Simulation summary

Compound & Space group & Functional & Result \\
\hline
Na2ThF6 & #150 & r2SCAN meta-GGA & electronic permittivity 2.29; ionic permittivity 11.8; refractive index 1.51; birefringence 0.047; reflectance below the gap 0.042; electronic polarisability 8.42 Å³ per formula unit \\
lanthanum hafnate & No. 4 & r2SCAN meta-GGA & electronic permittivity 4.32; ionic permittivity 25.7; refractive index 2.08; birefringence 0.060; reflectance below the gap 0.123; electronic polarisability 19.7 Å³ per formula unit \\
Ba$_{2}$Hf$_{3}$Se$_{8}$ & No. 12 & r²SCAN and r²SCAN+rVV10 & electronic permittivity 6.60; ionic permittivity 12.7; refractive index 2.57; birefringence 0.352; reflectance below the gap 0.193; electronic polarisability 61.3 Å³ per formula unit \\
GdCr3(BO3)4 & R32 & HSE06 hybrid DFT & electronic permittivity 3.72; refractive index 1.93; birefringence 0.089; reflectance below the gap 0.101; electronic polarisability 22.2 Å³ per formula unit \\